Computed values

diamond cubic Si, complex formed by substitutional As and Cl at an interstitial site, defect charge of 0 by DFT (r2SCAN) (remark: such values missed their lab check; one k-point can split like atoms by about 0.3 eV; the frozen core may make Si's shifts 10 to 20% too large) => Si 2p core-electron binding energy shift ΔCEBE referenced to defect-free bulk (initial-state model, mean of 2 atoms at a distance of 2.4 Å from the defect centre) 0.18 eV, Si 2p initial-state CLS (binding-energy scale, perfect-crystal reference) of one atom at a distance of 2.6 Å from the defect centre 0.15 eV, Si 2p initial-state CLS (binding-energy scale, perfect-crystal reference) of one atom at a distance of 3.3 Å from the defect centre 0.35 eV, Si 2p initial-state CLS (binding-energy scale, perfect-crystal reference) of one atom at a distance of 3.7 Å from the defect centre 0.11 eV, Si 2p core-electron binding energy shift ΔCEBE referenced to defect-free bulk (initial-state model, mean of 2 atoms at a distance of 3.9 Å from the defect centre) -0.12 eV, Si 2p initial-state CLS (binding-energy scale, perfect-crystal reference) of one atom at a distance of 4.0 Å from the defect centre -0.07 eV